DFT results

SiI4 on a (2×2)-O overlayer at hcp hollows on Ru(0001), θ_O = 1/4 ML (0.99 intact molecules per nm²) was studied in rev-vdW-DF2 (remark: at best metastable, as a reacted form is lower in r2SCAN+rVV10), where its shortest bond from adsorbate I to surface Ru equals 2.75 Å. SiI4 adsorbate on Ru/Si-terminated RuSi(110) in the CsCl structure was studied in rev-vdW-DF2 (remark: a pose with a barely broken bond is lower; some starts fell apart, so it may be short-lived), where its shortest bond from adsorbate I to surface Ru equals 2.78 Å and its longest I-Si bond length within the adsorbate equals 2.58 Å. Within vdW-DF2, HI adsorbed on a bare RuAl(110) slab (1.00 intact molecules per nm²) (remark: at best metastable, as a reacted form is lower in r2SCAN+rVV10) is found to have a shortest bond from adsorbate I to surface Ru of 2.91 Å.